Simulation summary

LAK with a full core hole on r²SCAN geometries run on In₂O₃ with an amorphous structure, O atom (neighbours In at 2.09 Å (which has 6 O), In at 2.12 Å (6 O), In at 2.16 Å (6 O), In at 2.26 Å (6 O)), quenched sample no. 6, free of defects, convolved with a 1 eV broadening function, energies calibrated on the observed peak of ZnO (remark: such values missed their lab check; a learned potential made the glass) finished: oxygen K-edge XAS onset (0.25 Mb cross-section threshold) = 531.90 eV, centroid energy of the O K-edge absorption spectrum between 528 and 548 eV = 538.43 eV, O K-edge XAS peak position (1st of 2 peaks) = 533.3 eV, energy of the 2nd of 2 maxima in the oxygen K-edge X-ray absorption spectrum = 540.3 eV
r²SCAN with a full core hole run on In-Ga-O in the amorphous phase (In:Ga at. ratio 2:1), O atom (of those within 4 Å) whose 1s level changes most at an O vacancy (charge +2) (remark: such values missed their lab check; a learned potential made the glass; some sites aren't minima in HSE06; some sites include a lasting rearrangement of the glass) finished: photon energy at which the O K-edge absorption cross-section rises to 0.25 Mb (mean of 35 sites, 1 eV broadening, calibrated on the experimental ZnO peak) = 531.71 eV, minimum O K-edge absorption onset over 35 sites (cross-section threshold 0.25 Mb, 1 eV broadening, calibrated to the measured ZnO peak) = 530.73 eV, 35-site maximum of the O K-shell photoabsorption threshold Eth (0.25 Mb crossing, 1 eV smearing, calibrated to the experimental ZnO peak position) = 532.57 eV, spread (1 s.d.) of the X-ray absorption onset at the oxygen K edge among 35 sites = 0.49 eV, O K-edge absorption onset averaged over the 11 sites bonded to 2 In and 1 Ga (0.25 Mb threshold, 1 eV broadening, calibrated to the measured ZnO peak) = 531.59 eV, O K-edge absorption onset averaged over the 7 sites bonded to 2 In and 2 Ga (0.25 Mb threshold, 1 eV broadening, calibrated to the measured ZnO peak) = 532.01 eV
r²SCAN with a full core hole run on amorphous Ga-Zn oxide (Ga:Zn = 2:1), O atom (neighbours Ga at 1.84 Å (which has 4 O), Ga at 1.86 Å (5 O), Ga at 1.96 Å (5 O)), defect-free, quenched sample 8, 1 eV broadening, energy scale calibrated to ZnO's measured peak (remark: such values missed their lab check; a learned potential made the glass) finished: oxygen K-edge XAS onset (0.25 Mb cross-section threshold) = 533.15 eV, centroid energy of the O K-edge absorption spectrum between 528 and 548 eV = 539.06 eV, O K-edge XAS peak position (1st of 3 peaks) = 535.0 eV, energy of the 2nd of 3 maxima in the oxygen K-edge X-ray absorption spectrum = 538.9 eV, O K-edge XANES peak position (peak 3 of 3) = 544.1 eV
r²SCAN with a full core hole run on Ga-Zn-O in the amorphous phase (Ga:Zn at. ratio 1:2), O atom (neighbours Ga at 1.83 Å (which has 4 O), Zn at 1.90 Å (3 O), Zn at 2.01 Å (4 O); 2.82 Å from the defect) at an O vacancy (charge 0; the missing O was bonded to 1 Ga and 3 Zn; nearest metals Zn at 1.5 Å, Ga at 1.7 Å, Zn at 2.0 Å, Zn at 3.1 Å and Zn at 3.2 Å), 1 eV broadening, energies calibrated against the measured ZnO peak (remark: such values missed their lab check; a learned potential made the glass) finished: oxygen K-edge XAS onset (0.25 Mb cross-section threshold) = 531.56 eV, centroid energy of the O K-edge absorption spectrum between 528 and 548 eV = 538.95 eV, O K-edge XAS peak position (1st of 5 peaks) = 534.5 eV, energy of the 2nd of 5 maxima in the oxygen K-edge X-ray absorption spectrum = 537.7 eV, O K-edge XANES peak position (peak 3 of 5) = 540.2 eV, X-ray absorption peak energy Ep (O K edge, 4th of 5 peaks) = 543.4 eV
r²SCAN with half a core hole run on In-Ga-O in the amorphous phase (In:Ga at. ratio 3:1), O atom (neighbours Ga at 1.85 Å (which has 4 O), In at 2.12 Å (5 O), In at 2.14 Å (7 O)), quenched sample no. 5, free of defects, convolved with a 1 eV broadening function, energies calibrated on the observed peak of ZnO (remark: such values missed their lab check; a learned potential made the glass) finished: oxygen K-edge XAS onset (0.25 Mb cross-section threshold) = 531.90 eV, centroid energy of the O K-edge absorption spectrum between 528 and 548 eV = 538.81 eV, O K-edge XAS peak position (1st of 3 peaks) = 533.8 eV, energy of the 2nd of 3 maxima in the oxygen K-edge X-ray absorption spectrum = 536.2 eV, O K-edge XANES peak position (peak 3 of 3) = 540.2 eV
LAK with a full core hole on r²SCAN geometries run on Ga-Zn-O in the amorphous phase (Ga:Zn at. ratio 1:5), O atom (neighbours Zn at 1.91 Å (which has 4 O), Zn at 1.95 Å (4 O), Zn at 1.99 Å (4 O), Zn at 2.05 Å (4 O)), quenched sample no. 7, free of defects, convolved with a 1 eV broadening function, energies calibrated on the observed peak of ZnO (remark: such values missed their lab check; a learned potential made the glass) finished: oxygen K-edge XAS onset (0.25 Mb cross-section threshold) = 532.11 eV, centroid energy of the O K-edge absorption spectrum between 528 and 548 eV = 538.50 eV, O K-edge XAS peak position (1st of 3 peaks) = 534.3 eV, energy of the 2nd of 3 maxima in the oxygen K-edge X-ray absorption spectrum = 536.6 eV, O K-edge XANES peak position (peak 3 of 3) = 545.7 eV
r²SCAN with half a core hole run on In-Ga-O in the amorphous phase (In:Ga at. ratio 1:5), O atom (neighbours Ga at 1.83 Å (which has 5 O), Ga at 1.92 Å (5 O), In at 2.16 Å (6 O)), quenched sample no. 4, free of defects, convolved with a 1 eV broadening function, energies calibrated on the observed peak of ZnO (remark: such values missed their lab check; a learned potential made the glass) finished: oxygen K-edge XAS onset (0.25 Mb cross-section threshold) = 532.38 eV, centroid energy of the O K-edge absorption spectrum between 528 and 548 eV = 539.27 eV, O K-edge XAS peak position (1st of 3 peaks) = 534.3 eV, energy of the 2nd of 3 maxima in the oxygen K-edge X-ray absorption spectrum = 539.4 eV, O K-edge XANES peak position (peak 3 of 3) = 541.7 eV
r²SCAN with a full core hole run on amorphous Ga-Zn oxide (Ga:Zn = 1:1), O atom (neighbours Ga at 1.85 Å (which has 4 O), Ga at 1.94 Å (4 O), Ga at 2.00 Å (5 O), Zn at 2.13 Å (4 O); 3.28 Å from the defect) at an O vacancy (charge +2; the missing O was bonded to 2 Ga and 1 Zn; nearest metals Ga at 2.7 Å, Ga at 3.2 Å, Ga at 3.3 Å, Zn at 3.4 Å and Ga at 3.5 Å), 1 eV broadening, energy scale calibrated to ZnO's measured peak (remark: such values missed their lab check; a learned potential made the glass; includes a lasting rearrangement of the glass) finished: oxygen K-edge XAS onset (0.25 Mb cross-section threshold) = 533.29 eV, centroid energy of the O K-edge absorption spectrum between 528 and 548 eV = 538.93 eV, O K-edge XAS peak position (1st of 3 peaks) = 535.0 eV, energy of the 2nd of 3 maxima in the oxygen K-edge X-ray absorption spectrum = 537.5 eV, O K-edge XANES peak position (peak 3 of 3) = 539.7 eV